Simulation summary

HSE06 hybrid DFT run on tetragonal rutile SnO₂, Pd at the Sn position, spin state with total moment 0 μB for defect charge 0 and 1 μB for defect charge -1 finished: mass-weighted displacement ΔQ between charge states 0 and -1 = 1.64 amu^½ Å, maximum atomic displacement between charge states 0 and -1 = 0.19 Å
r2SCAN+rVV10//rev-vdW-DF2 run on dissociation of adsorbed Al(CH₃)₃Cl into adsorbed Al(CH₃)₂Cl and CH₃ on the Al-terminated NiAl(100) surface (remark: the same calculation in rev-vdW-DF2 missed its lab check; a bond is so stretched that an adsorbate may be little more than its pieces; the top lies below the separated reactants or products) finished: activation energy from the adsorbed reactant = -0.03 eV